Computed values

Q: What does DFT (r2SCAN) give for Sr at infinite dilution in AlCCr₂ MAX phase (remark: it replaces Al; with a chemical potential of -0.51 eV for the replaced atom)?
A: The heat of solution from its element is 3.83 eV.

Task: estimate the DFT (r2SCAN) result for Al at infinite dilution in C11b CuZr₂ (remark: it replaces Cu; with a chemical potential of -0.38 eV for the replaced atom).
Answer: heat of solution from its element -0.61 eV

Task: estimate the DFT (r2SCAN) result for a dilute B_{Si} center in Co₇NiSi₁₆ [No. 225] (remark: with a chemical potential of -0.25 eV for the replaced atom).
Answer: heat of solution from its element 1.74 eV

Task: estimate the DFT (r2SCAN) result for Si at infinite dilution in Hf₂N₂Ti [No. 12] (remark: it replaces N; with a chemical potential of -3.84 eV for the replaced atom).
Answer: heat of solution from its element 1.83 eV

Q: What does DFT (r2SCAN) give for Ru at infinite dilution in Co₃Ga₂Ge [No. 65] (remark: it replaces Co; with a chemical potential of -0.14 eV for the replaced atom)?
A: The heat of solution from its element is -0.36 eV.

Task: estimate the DFT (r2SCAN) result for a dilute B solute on Ge's site in A15 Mo3Ge [Pm-3n] (remark: with a chemical potential of -0.62 eV for the replaced atom).
Answer: heat of solution from its element 0.68 eV

Task: estimate the DFT (r2SCAN) result for a dilute Sb solute in D024 ZrPd3 [P63/mmc] (remark: it replaces Zr; with a chemical potential of -2.91 eV for the replaced atom).
Answer: heat of solution from its element -0.91 eV

Q: What does DFT (r2SCAN) give for a dilute Ge solute in NbP [I41md] (remark: it replaces P; with a chemical potential of -1.6 eV for the replaced atom)?
A: The heat of solution from its element is 0.34 eV.

Task: estimate the DFT (r2SCAN) result for Pd at infinite dilution in Fe₄P₂Zr [No. 136] (remark: it replaces Fe; with a chemical potential of -0.03 eV for the replaced atom).
Answer: heat of solution from its element 0.01 eV

Task: estimate the DFT (r2SCAN) result for Cu at infinite dilution in rhombohedral B₁₃C₂ (remark: it replaces C; with a chemical potential of -0.69 eV for the replaced atom).
Answer: heat of solution from its element 0.74 eV

Task: estimate the DFT (r2SCAN) result for a dilute C solute on Si's site in TiGeSi [C2/c] (remark: with a chemical potential of -0.27 eV for the replaced atom).
Answer: heat of solution from its element 3.14 eV

Task: estimate the DFT (r2SCAN) result for Al at infinite dilution in NNb₄Ni₂ [No. 227] (remark: it replaces Ni; with a chemical potential of -0.68 eV for the replaced atom).
Answer: heat of solution from its element -1.18 eV